According to r²SCAN+rVV10, the 197Au Mössbauer spectrum of C18H14AuCl2PSe (space group P-1) has a gold quadrupole splitting Δ of 2.48 mm/s, a principal component of the electric field gradient at the gold site of 21.7 ×10²¹ V/m² and an asymmetry parameter η of the Au EFG tensor of 0.69.
According to r2SCAN, the 193Ir Mössbauer spectrum of BaIr2P2 (space group I4/mmm) has an iridium quadrupole splitting Δ of 0.47 mm/s, a principal component of the electric field gradient at the iridium site of 3.08 ×10²¹ V/m² and an asymmetry parameter η of the Ir EFG tensor of 0.00.
According to r2SCAN, iridium-193 Mössbauer spectra of monoclinic HfIrLi4O6 (space group C2) has an iridium quadrupole splitting Δ of -5.45 mm/s, a principal component of the electric field gradient at the iridium site of -34.0 ×10²¹ V/m² and an asymmetry parameter η of the Ir EFG tensor of 0.49.
At the r²SCAN+rVV10 level, 193Ir Mössbauer spectroscopy of monoclinic IrLa$_{4}$PTe$_{2}$ (space group No. 10) shows an iridium quadrupole splitting Δ of 5.71 mm/s, a principal component of the electric field gradient at the iridium site of 36.9 ×10²¹ V/m² and an asymmetry parameter η of the Ir EFG tensor of 0.15.
At the r2SCAN level, 197Au Mössbauer spectroscopy of tetragonal AuSc$_{2}$Zn (space group No. 123) shows a gold quadrupole splitting Δ of 1.37 mm/s, a principal component of the electric field gradient at the gold site of 12.9 ×10²¹ V/m² and an asymmetry parameter η of the Au EFG tensor of 0.00.
According to r2SCAN, 193Ir Mössbauer spectroscopy of orthorhombic CuGa$_{4}$IrSc$_{2}$ (space group No. 38) has an iridium quadrupole splitting Δ of 1.95 mm/s, a principal component of the electric field gradient at the iridium site of 12.6 ×10²¹ V/m² and an asymmetry parameter η of the Ir EFG tensor of 0.18.
According to r²SCAN+rVV10, the 193Ir Mössbauer spectrum of Cs4IrH6 (space group R-3c) has an iridium quadrupole splitting Δ of -0.02 mm/s.
At the r²SCAN+rVV10 level, 197Au Mössbauer spectroscopy of monoclinic AuBa$_{4}$BrI$_{2}$ (space group No. 10) shows a gold quadrupole splitting Δ of -0.39 mm/s, a principal component of the electric field gradient at the gold site of -3.25 ×10²¹ V/m² and an asymmetry parameter η of the Au EFG tensor of 0.95.
According to r2SCAN, 193Ir Mössbauer spectroscopy of hexagonal IrRu$_{5}$ (space group No. 189) has an iridium quadrupole splitting Δ of -0.28 mm/s, a principal component of the electric field gradient at the iridium site of -1.80 ×10²¹ V/m² and an asymmetry parameter η of the Ir EFG tensor of 0.00.
According to r2SCAN, 193Ir Mössbauer spectroscopy of tetragonal GaIrSc$_{2}$ (space group No. 123) has an iridium quadrupole splitting Δ of 0.71 mm/s, a principal component of the electric field gradient at the iridium site of 4.59 ×10²¹ V/m² and an asymmetry parameter η of the Ir EFG tensor of 0.00.
At the r2SCAN level, the 197Au Mössbauer spectrum of Au3In (space group P63/mmc) shows a gold quadrupole splitting Δ of 0.50 mm/s, a principal component of the electric field gradient at the gold site of 4.43 ×10²¹ V/m² and an asymmetry parameter η of the Au EFG tensor of 0.61.
At the r2SCAN level, 193Ir Mössbauer spectroscopy of orthorhombic IrLa$_{2}$Mg$_{4}$Ni (space group No. 38) shows an iridium quadrupole splitting Δ of 4.98 mm/s, a principal component of the electric field gradient at the iridium site of 28.2 ×10²¹ V/m² and an asymmetry parameter η of the Ir EFG tensor of 0.97.
At the r2SCAN level, 197Au Mössbauer spectroscopy of monoclinic Au$_{2}$Cs$_{2}$Hg (space group No. 15) shows a gold quadrupole splitting Δ of -2.53 mm/s, a principal component of the electric field gradient at the gold site of -23.0 ×10²¹ V/m² and an asymmetry parameter η of the Au EFG tensor of 0.47.
According to r2SCAN, 197Au Mössbauer spectroscopy of orthorhombic Ag$_{14}$AuCu (space group No. 38) has a gold quadrupole splitting Δ of -0.11 mm/s.
At the r2SCAN level, the 193Ir Mössbauer spectrum of Ta2Ni9Ir (space group P-1) shows an iridium quadrupole splitting Δ of 2.06 mm/s, a principal component of the electric field gradient at the iridium site of 13.3 ×10²¹ V/m² and an asymmetry parameter η of the Ir EFG tensor of 0.20.
According to r2SCAN, 193Ir Mössbauer spectroscopy of hexagonal Ge$_{2}$IrMg$_{4}$Rh (space group No. 187) has an iridium quadrupole splitting Δ of -0.67 mm/s, a principal component of the electric field gradient at the iridium site of -4.33 ×10²¹ V/m² and an asymmetry parameter η of the Ir EFG tensor of 0.00.